{"formula": "breaking by HF₂⁻ in the presence of NH₄⁺, in water, of the Si-Si bond of an edge SiH(OH)-Si on a ten-atom silicon cage capped with H (a (100)-face cluster model of silicon)", "case": "associative route in 1 M pre-associated etchant with 3 extra explicit solvent waters", "xc": "ωB97M-V/SMD//B3LYP-D4", "remark": "this method missed its lab check", "gas-phase electronic energy component of the Gibbs free energy of activation at 25 °C [kJ mol⁻¹]": 17.4, "contribution of implicit solvation to the free energy of activation at 25 °C [kJ mol⁻¹]": -16.3, "zero-point energy contribution to the Gibbs free energy of activation at 25 °C [kJ mol⁻¹]": 6.9, "thermal enthalpy term in the activation free energy at 25 °C [kJ mol⁻¹]": -0.1, "entropy term (-TΔS) of the free energy barrier at 25 °C [kJ mol⁻¹]": 53.7}
{"formula": "OH⁻ attack on the Ge-Ge bond of Ge(OGeH₃)(GeH₃)₂-GeH₃ in aqueous solution (cluster model of native-oxide-covered germanium)", "case": "explicit solvation by 3 extra waters, 1 molar etchant, direct channel, not via an adduct", "xc": "ωB97M-V/SMD//B3LYP-D4", "remark": "this method missed its lab check; ωB97M-V's barriers for Ge and SiGe are far above those from measured etch rates", "gas-phase electronic energy component of the Gibbs free energy of activation at 25 °C [kJ mol⁻¹]": -51.2, "contribution of implicit solvation to the free energy of activation at 25 °C [kJ mol⁻¹]": 75.3, "zero-point energy contribution to the Gibbs free energy of activation at 25 °C [kJ mol⁻¹]": 0.0, "thermal enthalpy term in the activation free energy at 25 °C [kJ mol⁻¹]": -2.2, "entropy term (-TΔS) of the free energy barrier at 25 °C [kJ mol⁻¹]": 60.9}
{"formula": "hydrolysis of the Si–N bond in the silicon nitride cluster model Si(OH)₃-NHSi(NH₂)₃ by water in aqueous solution", "case": "associative mechanism, in pure water, 3 extra water molecules treated explicitly", "xc": "ωB97M-V/SMD//B3LYP-D4", "remark": "this method missed its lab check; ωB97M-V's Si-N barriers are far below those from measured etch rates", "gas-phase electronic energy component of the Gibbs free energy of activation at 25 °C [kJ mol⁻¹]": 49.6, "contribution of implicit solvation to the free energy of activation at 25 °C [kJ mol⁻¹]": -19.3, "zero-point energy contribution to the Gibbs free energy of activation at 25 °C [kJ mol⁻¹]": 2.5, "thermal enthalpy term in the activation free energy at 25 °C [kJ mol⁻¹]": -1.9, "entropy term (-TΔS) of the free energy barrier at 25 °C [kJ mol⁻¹]": 48.2}
{"formula": "acid-hydrolytic breaking of the Si-H bond of Si(SiH₃)(OH)₂-H by H₃O⁺ in water, a cluster representing silicon", "case": "explicit solvation by 3 extra waters, 1 molar etchant, direct channel, not via an adduct", "xc": "ωB97M-V/SMD//B3LYP-D4", "remark": "this method missed its lab check; probably too high, as the hydronium must stay beside the bond", "gas-phase electronic energy component of the Gibbs free energy of activation at 25 °C [kJ mol⁻¹]": 35.2, "contribution of implicit solvation to the free energy of activation at 25 °C [kJ mol⁻¹]": 21.7, "zero-point energy contribution to the Gibbs free energy of activation at 25 °C [kJ mol⁻¹]": 2.2, "thermal enthalpy term in the activation free energy at 25 °C [kJ mol⁻¹]": -3.4, "entropy term (-TΔS) of the free energy barrier at 25 °C [kJ mol⁻¹]": 58.0}